{"formula": "Hf3Zr2N6", "sg": "C2/m, no. 12", "xc": "r2SCAN", "volume [Å³/atom]": 12.6}
{"formula": "CuNI", "sg": "C2/m, no. 12", "xc": "r2SCAN", "volume [Å³/atom]": 28.8}
{"formula": "SbAsClF7", "sg": "P-1, no. 2", "xc": "r2SCAN+D4", "volume [Å³/atom]": 17.1}
{"formula": "Ca2Rh5B2", "sg": "Pbam, no. 55", "xc": "PBE", "volume [Å³/atom]": 15.8}